Computed values

Crystal & Symmetry & Method & Drude plasma frequency [eV] & Root-mean-square Fermi velocity [×10⁵ m/s] & ρ·λ [×10⁻¹⁶ Ω m²] & Lowest plasma frequency ω$_p$ [eV] & Largest principal plasma frequency [eV] & ρλ product along the best axis [×10⁻¹⁶ Ω m²] \\
\hline
tetragonal intermetallic Ca$_3$Ag$_2$Sn & P4/mmm, no. 123 & DFT-r2SCAN & 5.40 & 7.67 & 13.9 & 3.83 & 6.03 & 10.9 \\
orthorhombic intermetallic Sc$_3$Ag & Imma, no. 74 & DFT-r2SCAN & 1.36 & 2.18 & 64.1 & 1.23 & 1.58 & 46.6 \\
Ta3MoSe2S6 & Imm2 & r²SCAN+rVV10 & 1.25 & 2.09 & 73.7 & 0.21 & 1.74 & 40.7 \\
TaNb5Ru2 & I4/mmm & DFT-r2SCAN & 5.66 & 6.61 & 10.9 & 5.45 & 5.76 & 10.3 \\
CaScOsO6 & P-31c & DFT-r2SCAN & 0.55 & 0.83 & 143 & 0.51 & 0.57 & 134 \\
hexagonal intermetallic La$_3$Rh$_2$IrSn$_3$ & P$\bar{6}$2m, no. 189 & DFT-r2SCAN & 2.70 & 2.82 & 21.9 & 2.69 & 2.73 & 21.0 \\
orthorhombic intermetallic Ni$_{14}$PtCu & Amm2, no. 38 & DFT-r2SCAN & 5.13 & 3.18 & 8.51 & 4.77 & 5.33 & 7.98 \\
Ca2MgGe2 & P4/mbm & DFT-r2SCAN & 2.88 & 4.29 & 28.6 & 2.77 & 3.10 & 19.2 \\